Simulation summary

Formula & Case & Method & Remark & E$_c$ − ε(+1/0) [eV] & ε(+1/−1) − E$_v$ [eV] & ε(+1/0) − E$_v$ [eV] \\
\hline
single N-for-O substitution in amorphous-phase InGaZnO$_4$ & at an O site originally bonded to Ga at 1.88 Å, Zn at 2.06 Å, Ga at 2.15 Å, In at 2.18 Å & HSE06 (relaxed in HSE06) & a learned potential made the glass; not checked against measurements, and a related check on crystals missed; one site in one model; may include the glass's own relaxation; includes a lasting rearrangement of the glass & 1.04 & 1.38 & 1.38 \\